DFT results

formula, symmetry, case, method, result
α-Sc, -, -, PBE, lowest Γ-point phonon frequency excluding acoustic modes (imaginary reported as negative) 132.0 cm-1
Ga4TeSeS2, No. 156, under biaxial strain of -2% in the (0001) plane, PBE0, calculated electronic band gap 1.6 eV
KGeI2Br, P4/mmm, -, PBEsol, lowest Γ-point phonon frequency excluding acoustic modes (imaginary reported as negative) -67.89 cm-1
NbAs, No. 109, under biaxial strain of +1.2% in the (001) plane, PBEsol, lowest Γ-point phonon frequency excluding acoustic modes (imaginary reported as negative) 147.8 cm-1